GGA-PBEsol run on monoclinic Ni2LiAg3H4 [C2], on the lattice of Pt2LiAg3H4 finished: density of states within about 0.2 eV of the Fermi energy = 0.232 states/eV per atom
TPSS run on cubic Ti3Zn [Pm-3m] finished: density of states within about 0.2 eV of the Fermi energy = 1.086 states/eV per atom